crystal  case  functional  shortest centre–ligand Hf–F bond distance [Å]  max. central atom-ligand distance d(Hf-F) [Å]  r(Hf-N) [Å]  smallest F–Hf–F bond angle [deg]  largest angle subtended at Hf by two F atoms [deg]  θ_min(F–Hf–N) [deg]
gaseous HfF3(NH3)  name: amminetrifluorohafnium  ωB97X-D3(BJ)  1.923  1.941  2.399  108  133  79